Computed values

ordered inverse spinel zinc orthostannate (P4122), Ar(i) by DFT (r2SCAN) (remark: the guest may have taken a host atom's site) => distance between Ar and its nearest neighbor Zn in the +2 charge state 2.56 Å